Computed values

At the r2SCAN+rVV10 level, 3-hexyne adsorbed on Si(100)-(2×1), with one OH and one H on each dimer, and every OH on the same side of the row (molecular adsorption, coverage 0.85 nm⁻²) (remark: not checked against measurements; at best metastable, as a reacted form is lower in r2SCAN+rVV10) shows an adsorption energy (negative if bound) of -0.63 eV.